Simulation summary

r²SCAN run on Tb₆Ni₂Ga in No. 71 finished: 11 component of the elastic stiffness tensor in Voigt notation = 88.5 GPa, 12 component of the elastic stiffness tensor in Voigt notation = 38.3 GPa, 13 component of the elastic stiffness tensor in Voigt notation = 52.2 GPa, 22 component of the elastic stiffness tensor in Voigt notation = 94.7 GPa, 23 component of the elastic stiffness tensor in Voigt notation = 39.4 GPa, 33 component of the elastic stiffness tensor in Voigt notation = 95.3 GPa
r²SCAN run on Zr₃Sn in No. 221 finished: 11 component of the elastic stiffness tensor in Voigt notation = 127 GPa, 12 component of the elastic stiffness tensor in Voigt notation = 94.3 GPa, 44 component of the elastic stiffness tensor in Voigt notation = 75.2 GPa
r²SCAN run on Sr₃GaAlSn₂ in No. 44 finished: 11 component of the elastic stiffness tensor in Voigt notation = 97.3 GPa, 12 component of the elastic stiffness tensor in Voigt notation = 16.1 GPa, 13 component of the elastic stiffness tensor in Voigt notation = 20.9 GPa, 22 component of the elastic stiffness tensor in Voigt notation = 69.0 GPa, 23 component of the elastic stiffness tensor in Voigt notation = 18.2 GPa, 33 component of the elastic stiffness tensor in Voigt notation = 83.9 GPa
r²SCAN run on Sr₆Ge₅N₂ in No. 59 finished: 44 component of the elastic stiffness tensor in Voigt notation = 26.3 GPa, 55 component of the elastic stiffness tensor in Voigt notation = 31.5 GPa, 66 component of the elastic stiffness tensor in Voigt notation = 38.6 GPa